First-principles data

| Crystal | Symmetry | Functional | Empirical-model Hv [GPa] | Longitudinal sound speed in the polycrystalline material [km/s] | Polycrystalline shear wave velocity [km/s] | θ_D^el [K] |
|---|---|---|---|---|---|---|
| Ga4As3Sb | P-43m | WC | 5.476 | 4.574 | 2.626 | 298.3 |